Calculated properties

Task: estimate the LDA result for Sr2MgH6 (P-3m1) (uniaxial [11-20] strain of -1%).
Answer: theoretical smallest direct gap 2.845 eV

Task: estimate the HSE06 result for TiNb15 (Pm-3m).
Answer: density of states within about 0.4 eV of the Fermi level 1.204 states/eV per atom

Task: estimate the LMBJ result for Y2ScGaN4 (C2).
Answer: mean electron mass 0.38 electron masses

Task: estimate the LDA result for Sc4ZnC2Pb (P-6m2) (remark: doubtful: it includes the strain energy of another functional's geometry).
Answer: energy of formation -0.53 eV per atom